Calculated properties

At the r²SCAN level, Sc3AgC in Pm-3m shows a field gradient Vzz (Sc) of -11.0 ×10²¹ V/m², a field gradient's asymmetry (Sc) of 0.00, a quadrupole coupling size (Sc) of 58.3 MHz, a highest NQR line (Sc) of 12.5 MHz, a field gradient Vzz (Ag) of 0.00 ×10²¹ V/m² and a field gradient Vzz (C) of 0.00 ×10²¹ V/m².
At the r²SCAN level, trigonal NaCaDyF6 in P3, no. 143 shows a field gradient Vzz (Na) of 1.52 ×10²¹ V/m², a field gradient's asymmetry (Na) of 0.00, a quadrupole coupling size (Na) of 3.82 MHz, a highest NQR line (Na) of 1.91 MHz, a field gradient Vzz (Ca) of -0.38 ×10²¹ V/m² and a field gradient's asymmetry (Ca) of 0.00.
According to r²SCAN, Ba2RhPtIn4 in Amm2 has a field gradient Vzz (Rh) of 8.35 ×10²¹ V/m² and a field gradient's asymmetry (Rh) of 0.05.
At the r2SCAN+rVV10 level, trigonal Pd3P2S8 in P-3m1, no. 164 shows a field gradient Vzz (P) of -5.31 ×10²¹ V/m² and a field gradient's asymmetry (P) of 0.00.
According to r²SCAN, triclinic RbHIF7 in P-1, no. 2 has a field gradient Vzz (Rb) of 2.12 ×10²¹ V/m², a field gradient's asymmetry (Rb) of 0.73, a quadrupole coupling size (Rb) of 6.85 MHz, a highest NQR line (Rb) of 3.72 MHz, a field gradient Vzz (H) of 1.99 ×10²¹ V/m² and a field gradient's asymmetry (H) of 0.02.
According to r²SCAN, hexagonal Hf4AlC2Bi in P-6m2, no. 187 has a field gradient Vzz (Al) of -5.47 ×10²¹ V/m², a field gradient's asymmetry (Al) of 0.00, a quadrupole coupling size (Al) of 19.4 MHz, a highest NQR line (Al) of 5.82 MHz, a field gradient Vzz (C) of 0.19 ×10²¹ V/m² and a field gradient's asymmetry (C) of 0.00.
According to r²SCAN, orthorhombic Li2TlF5 in Cmcm, no. 63 has a field gradient Vzz (Li) of -0.039 ×10²¹ V/m², a field gradient's asymmetry (Li) of 0.57, a quadrupole coupling size (Li) of 0.038 MHz, a highest NQR line (Li) of 0.020 MHz, a field gradient Vzz (Tl) of 21.4 ×10²¹ V/m² and a field gradient's asymmetry (Tl) of 0.65.
According to r²SCAN, cubic Ca2Ta2O6F in Fd-3m, no. 227 has a field gradient Vzz (F) of 0.00 ×10²¹ V/m².
At the r²SCAN level, WCoRu in Ima2 shows a field gradient Vzz (W) of -6.84 ×10²¹ V/m², a field gradient's asymmetry (W) of 0.37, a field gradient Vzz (Co) of -1.48 ×10²¹ V/m², a field gradient's asymmetry (Co) of 0.83, a quadrupole coupling size (Co) of 15.1 MHz and a highest NQR line (Co) of 2.99 MHz.
According to r²SCAN, hexagonal La3CoGa3Si2 in P-62m, no. 189 has a field gradient Vzz (La) of 6.15 ×10²¹ V/m², a field gradient's asymmetry (La) of 0.86, a quadrupole coupling size (La) of 30.7 MHz, a highest NQR line (La) of 6.04 MHz, a field gradient Vzz (Co) of 6.32 ×10²¹ V/m² and a field gradient's asymmetry (Co) of 0.00.
According to r2SCAN+rVV10, monoclinic Pt2Bi2Te in P21/m, no. 11 has a field gradient Vzz (Te) of 20.7 ×10²¹ V/m² and a field gradient's asymmetry (Te) of 0.39.
According to r2SCAN+U+rVV10, monoclinic CsCoScCl6 in C2, no. 5 has a field gradient Vzz (Cs) of -7.83 ×10²¹ V/m², a field gradient's asymmetry (Cs) of 0.00, a quadrupole coupling size (Cs) of 0.649 MHz, a highest NQR line (Cs) of 0.139 MHz, a field gradient Vzz (Co) of 8.20 ×10²¹ V/m² and a field gradient's asymmetry (Co) of 0.19.
According to r2SCAN+rVV10, triclinic C16H22Br2N2 in P-1, no. 2 has a field gradient Vzz (N) of -1.69 ×10²¹ V/m², a field gradient's asymmetry (N) of 0.26, a quadrupole coupling size (N) of 0.837 MHz, a highest NQR line (N) of 0.683 MHz, a field gradient Vzz (Br) of 2.95 ×10²¹ V/m² and a field gradient's asymmetry (Br) of 0.51.
At the r²SCAN level, PdPtAg2 in R3m shows a field gradient Vzz (Pd) of -1.29 ×10²¹ V/m², a field gradient's asymmetry (Pd) of 0.00, a quadrupole coupling size (Pd) of 20.5 MHz and a highest NQR line (Pd) of 6.16 MHz.
At the r²SCAN level, tetragonal Sc2Co5SnB2 in P4/mbm, no. 127 shows a field gradient Vzz (B) of 0.30 ×10²¹ V/m², a field gradient's asymmetry (B) of 0.83, a quadrupole coupling size (B) of 0.294 MHz and a highest NQR line (B) of 0.163 MHz.
According to r²SCAN, monoclinic Ac2CdRuO6 in P21/c, no. 14 has a field gradient Vzz (Cd) of 2.79 ×10²¹ V/m², a field gradient's asymmetry (Cd) of 0.63, a field gradient Vzz (Ac) of -23.2 ×10²¹ V/m², a field gradient's asymmetry (Ac) of 0.31, a field gradient Vzz (Ru) of 17.0 ×10²¹ V/m² and a field gradient's asymmetry (Ru) of 0.67.
According to r²SCAN, orthorhombic BaBi(BF4)F6 in Pnma, no. 62 has a field gradient Vzz (Ba) of -3.36 ×10²¹ V/m², a field gradient's asymmetry (Ba) of 0.48, a quadrupole coupling size (Ba) of 19.1 MHz, a highest NQR line (Ba) of 9.93 MHz, a field gradient Vzz (Bi) of -2.45 ×10²¹ V/m² and a field gradient's asymmetry (Bi) of 0.79.
According to r²SCAN, tetragonal Sc2PdAg in P4/mmm, no. 123 has a field gradient Vzz (Sc) of 0.03 ×10²¹ V/m², a field gradient Vzz (Pd) of -0.59 ×10²¹ V/m², a field gradient's asymmetry (Pd) of 0.00, a quadrupole coupling size (Pd) of 9.49 MHz, a highest NQR line (Pd) of 2.85 MHz and a field gradient Vzz (Ag) of 0.31 ×10²¹ V/m².
According to r²SCAN, orthorhombic GdCuO3 in Pnma, no. 62 has a field gradient Vzz (Gd) of 9.08 ×10²¹ V/m², a field gradient's asymmetry (Gd) of 0.53, a quadrupole coupling size (Gd) of 279 MHz, a highest NQR line (Gd) of 146 MHz, a field gradient Vzz (Cu) of -13.9 ×10²¹ V/m² and a field gradient's asymmetry (Cu) of 0.08.
At the r²SCAN level, La4AgN2 in Cmcm shows a field gradient Vzz (Ag) of 12.0 ×10²¹ V/m², a field gradient's asymmetry (Ag) of 0.40, a field gradient Vzz (N) of 1.37 ×10²¹ V/m², a field gradient's asymmetry (N) of 0.22, a quadrupole coupling size (N) of 0.678 MHz and a highest NQR line (N) of 0.545 MHz.
According to r²SCAN, tetragonal Y2ScZnN in P4/mmm, no. 123 has a field gradient Vzz (Zn) of -0.12 ×10²¹ V/m², a field gradient's asymmetry (Zn) of 0.00, a quadrupole coupling size (Zn) of 0.342 MHz, a highest NQR line (Zn) of 0.102 MHz, a field gradient Vzz (N) of -0.67 ×10²¹ V/m² and a field gradient's asymmetry (N) of 0.00.
According to r²SCAN, orthorhombic BaYCuS3 in Cmcm, no. 63 has a field gradient Vzz (Cu) of -1.42 ×10²¹ V/m², a field gradient's asymmetry (Cu) of 0.53, a quadrupole coupling size (Cu) of 7.55 MHz and a highest NQR line (Cu) of 3.95 MHz.
According to r2SCAN+rVV10, orthorhombic TaMoTe4 in Pmn21, no. 31 has a field gradient Vzz (Ta) of -8.51 ×10²¹ V/m², a field gradient's asymmetry (Ta) of 0.77, a quadrupole coupling size (Ta) of 652 MHz, a highest NQR line (Ta) of 131 MHz, a field gradient Vzz (Mo) of -7.70 ×10²¹ V/m² and a field gradient's asymmetry (Mo) of 0.85.
According to r²SCAN, Ca2Pt3Ge5 in Ibam has a field gradient Vzz (Ca) of -1.22 ×10²¹ V/m², a field gradient's asymmetry (Ca) of 0.53, a quadrupole coupling size (Ca) of 1.20 MHz and a highest NQR line (Ca) of 0.250 MHz.